According to DFT (r2SCAN), Ga2InNi5 [I4/mmm] has a nearest-neighbour Ni–Ga distance of 2.42 Å, a nearest-neighbour Ni–In distance of 2.63 Å and a nearest-neighbour spacing d(Ni–Ni) of 2.63 Å. According to DFT (r2SCAN), PtFe2V [P4/mmm] has a nearest-neighbour Fe–Pt distance of 2.64 Å and a nearest-neighbour V–Fe distance of 2.64 Å. At the DFT (r2SCAN) level, KRb2IF6 [P-1] shows a nearest-neighbour I–F distance of 2.02 Å, a nearest-neighbour K–F distance of 2.63 Å and a nearest-neighbour Rb–F distance of 2.78 Å. According to DFT (r2SCAN), SnRh5Mg6 [Immm] has a nearest-neighbour Mg–Rh distance of 2.61 Å and a nearest-neighbour Mg–Sn distance of 2.89 Å. According to DFT (r2SCAN), CuPd3La2P4 [P-4m2] has a nearest-neighbour Pd–P distance of 2.41 Å, a nearest-neighbour Cu–P distance of 2.49 Å and a nearest-neighbour La–P distance of 3.20 Å. According to DFT (r2SCAN), Ta5W [P4/mmm] has a nearest-neighbour Ta–W distance of 2.80 Å and a nearest-neighbour spacing d(Ta–Ta) of 2.84 Å. According to DFT (r2SCAN), InPd2Ti2 [P42/mnm] has a nearest-neighbour Ti–Pd distance of 2.62 Å and a nearest-neighbour Pd–In distance of 2.84 Å. At the DFT (r2SCAN) level, IrCdTeO6 [P-31c] shows a nearest-neighbour Te–O distance of 1.96 Å, a nearest-neighbour Ir–O distance of 2.00 Å and a nearest-neighbour Cd–O distance of 2.32 Å. According to r2SCAN+U, MnSrO2Br [Cmcm] has a nearest-neighbour Mn–O distance of 1.89 Å, a nearest-neighbour Sr–O distance of 2.53 Å and a nearest-neighbour Mn–Br distance of 3.12 Å. According to DFT (r2SCAN), ScPd2Au6 [C2/m] has a nearest-neighbour Pd–Au distance of 2.83 Å, a nearest-neighbour Sc–Au distance of 2.84 Å and a nearest-neighbour spacing d(Au–Au) of 2.86 Å. According to DFT (r2SCAN), Zn2RuLa4 [C2/m] has a nearest-neighbour spacing d(Zn–Zn) of 2.66 Å and a nearest-neighbour La–Ru distance of 2.69 Å. According to DFT (r2SCAN), CuRb3Si4 [Pmmn] has a nearest-neighbour Cu–Si distance of 2.38 Å and a nearest-neighbour Rb–Cu distance of 3.45 Å. At the r2SCAN+rVV10 level, PaCuFrS3 [Cmcm] shows a nearest-neighbour Cu–S distance of 2.31 Å, a nearest-neighbour Pa–S distance of 2.72 Å and a nearest-neighbour Fr–S distance of 3.56 Å. According to r2SCAN+rVV10, GeBr3Cl [Pmn21] has a nearest-neighbour Ge–Cl distance of 2.13 Å and a nearest-neighbour Ge–Br distance of 2.28 Å. At the DFT (r2SCAN) level, RhHfSc2 [P4/mmm] shows a nearest-neighbour Sc–Rh distance of 2.78 Å and a nearest-neighbour Sc–Hf distance of 3.20 Å. According to DFT (r2SCAN), Na4SeO5 [P-1] has a nearest-neighbour Se–O distance of 1.71 Å and a nearest-neighbour Na–O distance of 2.25 Å. According to r2SCAN+rVV10, ScN2H5F2 [P21/c] has a nearest-neighbour N–H distance of 1.02 Å, a nearest-neighbour H–F distance of 1.94 Å and a nearest-neighbour Sc–F distance of 1.96 Å. According to r2SCAN+rVV10, AuCs6H4 [Cmcm] has a nearest-neighbour Cs–H distance of 3.02 Å and a nearest-neighbour Cs–Au distance of 3.56 Å. According to r2SCAN+rVV10, YAlSe3 [Ama2] has a nearest-neighbour Al–Se distance of 2.34 Å and a nearest-neighbour Y–Se distance of 2.78 Å. According to DFT (r2SCAN), DyRh2B2C [I4/mmm] has a nearest-neighbour B–C distance of 1.49 Å, a nearest-neighbour Rh–B distance of 2.18 Å and a nearest-neighbour Dy–C distance of 2.66 Å. At the DFT (r2SCAN) level, Ra2InTaO6 [Fm-3m] shows a nearest-neighbour Ta–O distance of 2.00 Å, a nearest-neighbour In–O distance of 2.20 Å and a nearest-neighbour Ra–O distance of 2.97 Å. At the r2SCAN+rVV10 level, C16H12CdO5 [P2/c] shows a nearest-neighbour H–O distance of 0.98 Å, a nearest-neighbour H–C distance of 1.08 Å, a nearest-neighbour C–O distance of 1.26 Å, a nearest-neighbour spacing d(C–C) of 1.34 Å and a nearest-neighbour Cd–O distance of 2.23 Å. At the r2SCAN+rVV10 level, AuY5Sb2 [Pnma] shows a nearest-neighbour Y–Au distance of 2.87 Å and a nearest-neighbour Y–Sb distance of 3.13 Å. According to DFT (r2SCAN), Li5Na3Cl8 [R-3m] has a nearest-neighbour Li–Cl distance of 2.58 Å and a nearest-neighbour Na–Cl distance of 2.73 Å.